Computed values

| compound | space group | system | functional | vacuum work function [eV] |
|---|---|---|---|---|
| orthorhombic VZnO₃ | Pnma | (001) facet, 7.5 Å thick film | r2SCAN | 4.98 |